DFT results

crystal & space group & case & theory & remark & result \\
\hline
MgBa$_{2}$B$_{6}$O$_{12}$ & R$\bar{3}$ & Cr incorporated on the Mg sublattice & HSE06 & further charges may be stable & (3-/2-) CTL above the VBM 6.95 eV; (3-/2-) CTL below the CBM 0.24 eV \\
Sr3GeO & Pnma & Li on Sr's site, site 8d at 0.22 0.03 0.72 & HSE06 & - & (-/0) CTL above the VBM 0.00 eV; (-/0) CTL below the CBM 0.73 eV \\